* amorphous In-Zn oxide (In:Zn = 1:5), O atom (bonded to 4 Zn; to 5 Zn without the defect; 3.51 Å from the defect) at interstitial H (charge +1; as a hydroxyl; nearest metals Zn at 2.4 Å, Zn at 2.6 Å, Zn at 2.6 Å, Zn at 2.8 Å and Zn at 2.9 Å): r2SCAN meta-GGA (remark: such values missed their lab check; a learned potential made the glass; includes a lasting rearrangement of the glass) oxygen-17 quadrupolar coupling C_Q -1.94 MHz, asymmetry parameter of the nuclear quadrupole interaction 0.82
* an O vacancy near the interface of monoclinic ZrO2(001) on amorphous SiO2, 1.9 Å into the amorphous SiO2 from interface 2, at a site bonded to 2 Si: TASK (remark: one site in one model; shallow levels aren't counted) favored charge state at EF = EV of monoclinic ZrO2 2 e, thermodynamically stable charge q with EF at EC of monoclinic ZrO2 0.00 e
* GaP (gallium phosphide) (space group F-43m, No. 216), Mn solute atom at an Ga lattice site, coherent TB on (111),, twinned by rotation, not reflection, net charge -1: HSE06 on r2SCAN geometries (VASP) (remark: not checked against measurements; uncertain by about 0.005 eV from the potential step across the fault) dopant segregation energy at the site closest to the fault plane, taken from the side of the polar fault with the lower dopant energy, negative values meaning segregation is favored -0.022 eV
* α-cristobalite SiO2(101) with 4.9 single silanols per nm², band of the O-H stretch of OH bonded to Si (the lower in wavenumber of 2 such; one mode per cell) at the reacting site after the step O-SiMe3* + Si2Cl6 → O-Si(SiCl3)Cl2* + SiMe3Cl (earlier: SiMe3(NMe2) binds at O-H and loses NMe2 as HNMe2; SiCl3 = trichlorosilyl), 1.6 nm² cell: rev-vdW-DF2 (remark: the product may have lower forms) average length of the bonds undergoing the stretching vibration 0.975 Å
* OsAl (space group Pm-3m), free-standing 4.03 nm thick (110) film, 19 atomic layers, 300 K, current along [001]: RPBE on rescaled r2SCAN geometries (remark: not checked against measurements) ballistic conductance per unit width at E − EF = -0.2 eV 63.4 G₀/nm, ballistic conductance per unit width at E − EF = -0.1 eV 60.4 G₀/nm, ballistic conductance per unit width at E − EF = +0.1 eV 57.0 G₀/nm, ballistic conductance per unit width at E − EF = +0.2 eV 53.0 G₀/nm
* Ga2O3 in the amorphous phase, O atom (bonded to 3 Ga; 3.46 Å from the defect) (the lower in coupling of 2 such) at interstitial H (charge +1; as a hydroxyl; nearest metals Ga at 2.4 Å, Ga at 2.4 Å, Ga at 2.5 Å, Ga at 2.5 Å and Ga at 2.6 Å): HSE06 on r2SCAN geometries (remark: such values missed their lab check; a learned potential made the glass) oxygen-17 quadrupolar coupling C_Q 5.10 MHz
* Al3O3N glass, one Kr atom, lowest-energy interstitial site of one cell, centre 1.05 Å from the nearest pristine host atom, shortest contact with the host Kr···Al 2.58 Å, static configuration: r2SCAN+rVV10 (remark: a learned potential made the glass; bonds of the glass change) harmonic wavenumber ν̃ of the highest-frequency guest mode in a rigid glass matrix 170 cm⁻¹, rigid-host harmonic frequency ω of guest mode 2 (in descending order of frequency) 130 cm⁻¹, 3rd highest guest harmonic frequency in the frozen-host approximation 90 cm⁻¹
* amorphous In-Zn oxide (In:Zn = 1:2), Zn atom (bonded to 4 O; 3.59 Å from the defect) at interstitial H (charge -1; as a hydroxyl; nearest metals Zn at 2.3 Å, Zn at 2.4 Å, In at 2.8 Å, Zn at 3.0 Å and In at 3.0 Å): LAK on r2SCAN geometries (remark: such values missed their lab check; a learned potential made the glass; it may ionize in a larger cell; metals trap two of the electrons, and in HSE06 such forms are almost never as stable as charge +1) ⁶⁷Zn NQCC (C_Q) 8.5 MHz
* amorphous phase of In-Ga-Zn-O with 2:3:1 cation stoichiometry, O atom (bonded to 1 In and 2 Ga; 3.77 Å from the defect) at interstitial H (charge -1; as a hydroxyl; nearest metals Zn at 2.4 Å, Ga at 2.6 Å, In at 2.7 Å, In at 2.8 Å and Ga at 3.0 Å): HSE06 on r2SCAN geometries (remark: such values missed their lab check; a learned potential made the glass; it may ionize in a larger cell; metals trap two of the electrons, and in HSE06 such forms are almost never as stable as charge +1) oxygen-17 quadrupolar coupling C_Q 5.37 MHz
* MgZnO2 (space group Pmc21), Mo on Mg's site, an ordered alloy: G₀W₀@r2SCAN + r2SCAN relaxation energies (remark: less sure for a partly filled d or f shell; an unsure finite-size correction; the host's gap may be too narrow; not converged with the cell's size; not checked against measurements) transition level (4+/3+) above Ev 0.92 eV
* bare (0001)-oriented cobalt surface, I atom (bonded to Hf, and to 3 Co of the surface) of intact adsorbed HfI4, adsorbed at a surface density of 1.19 × 10¹⁴ per cm²: RPBE ΔSCF on r2SCAN+rVV10 geometries (remark: its lab check passed, but had no case like this) I 3d5/2 core-level binding energy relative to EF (calibrated against one experimental peak) 620.01 eV
* clean NiAl(110), ordered monolayer of the phosphonic acid C12H27O3P (R-PO(OH)2 → RPO3* + H2, R = dodecyl), packing density 3.46 molecules/nm², 2 per supercell: rev-vdW-DF2 (remark: this kind of calculation missed its lab check; such tilts were far too large; the molecules pull a cation off the surface, and may etch it) average inclination of the tails to the substrate normal 54.5 °